* gas-phase dissociation Ru(acac) → Ru + acac, acac: acetylacetonato: CCSD(T)//ωB97X-D3(BJ) (remark: not checked against measurements; a ground state's spin is unsure; an atom's spin-orbit lowering may be too small) bond dissociation energy at 0 K 3.32 eV
* gas-phase dissociation SiMe(NCO) → SiMe + NCO: ωB97M-V//ωB97X-D3(BJ) (remark: not checked against measurements) bond dissociation energy at 0 K 4.87 eV
* cleavage of the NbCl5–NH3 bond in gas-phase NbCl5(NH3): r²SCAN-D4//ωB97X-D3(BJ) (remark: not checked against measurements) bond dissociation energy at 0 K 1.04 eV
* the gas-phase dissociation SiH2(OMe2) → SiH(OMe2) + H: PBE0-D3(BJ)//ωB97X-D3(BJ) (remark: not checked against measurements) bond dissociation energy at 0 K 3.15 eV